Computed values

Ca2CdSnCl8 in P4mm was studied in SevenNet-0+D3(BJ) (machine-learned potential), where its average volume per atom equals 27 Å^3/atom.
Within LAK, BaZnAsF in P4/nmm, no. 129 is found to have an effective mass of electrons of 0.23 m_e.
A 2D sheet of SnP5 was studied in LDA, where its density of states N(E) averaged over approximately E_F ± 0.2 eV equals 0.374 states/eV per atom.
B4P2AsSb in Cm, no. 8 was studied in PET-MAD-S 1.6 (machine-learned potential), where its minimum optical phonon frequency ω_min at the Γ point (imaginary modes negative) equals 135.7 cm-1.
Within GGA-PBEsol, NaHg3 in Pm-3m, no. 221 (constrained to the NaPb3 lattice) (remark: doubtful) is found to have an average electron speed at the Fermi level of 8.291 10⁵ m/s.
Ba3Fe2O5Se in P4/mmm was studied in MACE-MPA-0 (machine-learned potential), where its average volume per atom equals 18 Å^3/atom.
A 2D sheet of PbO (constrained to the SnO lattice) was studied in r²SCAN, where its ionisation energy equals 5.1 eV.
Ga3N2Sb in P3m1, no. 156 ((0001)-plane biaxial strain: +1.5%) was studied in LDA+SOC (remark: doubtful: the k-mesh, or the interpolation on it, may be too coarse), where its density of states N(E) averaged over approximately E_F ± 0.2 eV equals 0.188 states/eV per atom.